Task: estimate the r²SCAN+rVV10 result for the band of the Mo-Cl stretch of Cl bonded to Mo (one mode per cell) at the reacting site after the step O-MoCl4* + AlEt3 → O-MoEtCl3* + AlEt2Cl (earlier: MoCl5 binds at O-H and loses Cl as HCl) on α-cristobalite SiO2(101) with 4.9 single silanols per nm² (1.6 nm² cell) (remark: such values missed their lab check in r2SCAN+rVV10; the product may have lower forms; less sure, as it couples to atoms that were held).
Answer: harm. freq. 416 1/cm and ω_harm (D in place of H) 415 1/cm